{"compound": "Cs2KRbAu4Se4", "space_group": "Imm2, no. 44", "system": "-1% axial strain in the [100] direction", "method": "DFT (r2SCAN)", "energy relative to the unstrained structure [meV per atom]": 0.421, "uniaxial normal stress (compression negative) [GPa]": -0.396}